PET-OMat-S (machine-learned potential) predicts that Sc2ZrAs3 in I4/mmm has an enthalpy of formation of -1.29 eV/atom.

BEEF-vdW gives Ba2LiAg3Sn4 in P-4m2 an enthalpy of formation of -0.39 eV/atom.

PBEsol predicts that orthorhombic Hg2SnSiP4 in Aem2, No. 39 has an enthalpy of formation of -0.02 eV/atom.

HSE06 predicts that tetragonal OsPt6Ni in P4/mmm, No. 123 (remark: doubtful: it includes the strain energy of another functional's geometry) has an enthalpy of formation of -0.05 eV/atom.